Simulation summary

When the reaction NO* → N* + O* on Ni/Si-terminated NiSi(111) is calculated with RPBE//rev-vdW-DF2 (remark: not checked against measurements), the reaction energy relative to isolated adsorbed species, without coadsorbate interactions is -2.57 eV. We ran LAK on r2SCAN geometries on an In atom (bonded to 5 O; 2.76 Å from the defect) at interstitial H (charge -1; as H on metal; nearest metals In at 1.8 Å, In at 1.9 Å, In at 2.8 Å, In at 2.9 Å and In at 3.5 Å) in amorphous-phase In2O3 (remark: such values missed their lab check, which had only other elements; a learned potential made the glass; usually not the lowest form at this charge) and found that its ¹¹⁵In NMR quadrupolar coupling parameter C_Q is -279 MHz. When RuCp2 adsorbed on Si(100)-(2×1), with one H on each dimer atom (intact molecule, surface coverage 0.85 nm^-2) is calculated with RPA@PBEsol//r2SCAN+rVV10 (remark: not checked against measurements), the adsorption energy (negative if bound) is -0.43 eV. When Te-substitutional N in freestanding ML 2H-MoTe2 is calculated with HSE (remark: not checked against measurements), the E_form (neutral, N2(g) and Te(s) reservoirs) is 1.27 eV. We ran HSE on Rh(Ga) in GaAs and found that its highest stable charge state is 1 e. When P(Si) in low quartz (SiO2) (total magnetic moment 1 μB for q = 0 and 0 μB for q = -1, metastable configuration at q = -1) is calculated with DD-r2SCAN (remark: one charge is never the lowest (negative U)), the generalised configuration coordinate offset ΔQ between the 0 and -1 charge states is 2.67 amu^½ Å and the maximum ionic displacement between the 0 and -1 charge states is 0.25 Å. When Sb on C's site in 4H-SiC (space group P63mc) (4H polytype, hexagonal (h) C site, neutral, 1 unpaired electron) is calculated with GGA-PBEsol (remark: from a small supercell, whose images affect the defect strongly; sensitive to a small gap between the defect's levels), the on-site force constant of Sb along the softest direction is 25.0 eV/Å², the middle eigenvalue of the on-site force-constant matrix of Sb is 25.5 eV/Å² and the maximum principal value of the onsite force-constant tensor Φii of the antimony atom is 25.9 eV/Å². We ran r2SCAN+rVV10 on a surface O atom (bonded to H and 2 Al, and to Ga of the adsorbate; donating 2 H bonds to O; 0.1 Å above the adsorbate-free surface's top heavy atom) beside the adsorbed product of the step O-H* + GaMe3 → O-GaMe2* + CH4 on hydroxylated α-Al2O3(0001), with 15.3 bridging OH per nm² (coverage 0.73 per nm²) (remark: the product may have lower forms) and found that its internuclear distance of the oxygen-hydrogen bond is 0.98 Å, its shortest O-Al bond distance is 1.87 Å, its maximum bond distance r_max(O–Al) is 2.14 Å, its d(O–Ga_ads) is 2.06 Å and its closest H···O contact among donated hydrogen bonds is 1.94 Å.